* diamond cubic silicon in Fd$\bar{3}$m, cubic, sodium–platinum defect pair (Na$_\text{i}$–Pt$_\text{Si}$), charge 0, spin 1/2, about C1 symmetry, nucleus: Pt with 4 Si at 2.32 to 2.38 Å and 1 Na at 2.67 Å, part of the defect and with the most spin: HSE06 hybrid DFT (remark: transition-metal guests' couplings missed their lab check; the ground state is unsure; much of the isotropic part may be the PAW potential's error; the orbital term is left out, and may be large) ¹⁹⁵Pt isotropic hyperfine constant -282 MHz